Q: What does r²SCAN give for cubic LiTl3F6 (Fm-3m)?
A: The electric field gradient V_zz at Li is 0.00 ×10²¹ V/m², the electric field gradient V_zz at F is 9.25 ×10²¹ V/m² and the quadrupole asymmetry parameter for fluorine is 0.00.

Q: What does r²SCAN give for cubic VFeIrAl (F-43m)?
A: The minimum Fe–Al interatomic distance is 2.57 Å and the minimum V–Ir interatomic distance is 2.57 Å.

Q: What does r²SCAN give for CaHf4N6 (Cmcm)?
A: The conduction-band density-of-states effective mass is 0.75 m_e, the CB effective density of states at 300 K is 1.6e+19 per cm³, the energy separation to the next conduction band is 0.00 eV, the hole effective mass m_h* is 1.4 m_e, the hole density-of-states effective mass is 2.8 m_e and the effective density of states at the valence band edge at 300 K is 1.2e+20 per cm³.

Q: What does r2SCAN shifted to the HSE06 gap give for Na2MnPuS4 (P2/m)?
A: The calculated offset of the absorption onset above the band gap is 0.14 eV, the optical absorption edge at 10 μm⁻¹ (direct transitions only) is 1.54 eV, the direct absorption coefficient at 589 nm is 1.3 per μm and the ideal solar cell efficiency for a 0.5 μm thick absorber with direct absorption only is 28.0 %.

Q: What does r²SCAN give for orthorhombic BaGa (Pnma)?
A: The magnitude of the Ga quadrupole coupling constant is 34.4 MHz and the highest-frequency Ga NQR line is 17.2 MHz.

Q: What does r²SCAN give for hexagonal Sc4SnC2Te (P-6m2)?
A: The interband imaginary permittivity ε″ at 0.5 eV is 4.2, the interband imaginary permittivity ε″ at 0.75 eV is 10, the interband imaginary permittivity ε″ at 1 eV is 21, the interband imaginary permittivity ε″ at 1.25 eV is 25, the interband imaginary permittivity ε″ at 1.5 eV is 15 and the interband imaginary permittivity ε″ at 2 eV is 14.

Task: estimate the r²SCAN result for orthorhombic SrRhAs2 (Cmcm).
Answer: interband imaginary permittivity ε″ at 0.5 eV 48, interband imaginary permittivity ε″ at 0.75 eV 29, interband imaginary permittivity ε″ at 1 eV 22, interband imaginary permittivity ε″ at 1.25 eV 17, interband imaginary permittivity ε″ at 1.5 eV 13 and interband imaginary permittivity ε″ at 2 eV 11

Task: estimate the r²SCAN result for BaGe2F6 (C2/c).
Answer: conduction-band effective mass 2.30 m_e

Task: estimate the r²SCAN result for hexagonal Zr3PtCu2Al3 (P-62m).
Answer: volume per atom 16.9 Å^3/atom

Task: estimate the r²SCAN result for CuF3 (R-3c).
Answer: effective hole mass parallel to the ab plane 9.1 m_e and m_h* (∥ c) 13 m_e

Q: What does r2SCAN+rVV10 give for monoclinic Ca6Te5Se (C2/m)?
A: The elastic constant C44 is 35.5 GPa, the elastic constant C55 is 35.6 GPa, the elastic constant C66 is 28.7 GPa, the elastic constant C15 is -9.6 GPa, the elastic constant C25 is 9.5 GPa and the elastic constant C35 is 0.0 GPa.

Q: What does r²SCAN give for monoclinic Sc4RhIr (C2/c)?
A: The net spin magnetic moment including spin–orbit interaction is 0.41 μB per formula unit.

Task: estimate the r²SCAN result for monoclinic Zr2Ti3Co2 (C2/m).
Answer: reflectivity (450 nm) 56 %, reflectivity (550 nm) 56 %, reflectivity (633 nm) 57 % and reflectivity (650 nm) 59 %

Q: What does r²SCAN give for trigonal TiVGaN (P-3m1)?
A: The B_0 is 182 GPa.

Task: estimate the r²SCAN result for Ra2LuSbO6 (Fm-3m).
Answer: minimum Sb–O interatomic distance 2.01 Å, minimum Lu–O interatomic distance 2.22 Å and minimum Ra–O interatomic distance 2.99 Å

Task: estimate the r²SCAN result for cubic Co2HfIn (Fm-3m).
Answer: elastic constant C11 245 GPa, elastic constant C12 96.3 GPa and elastic constant C44 107 GPa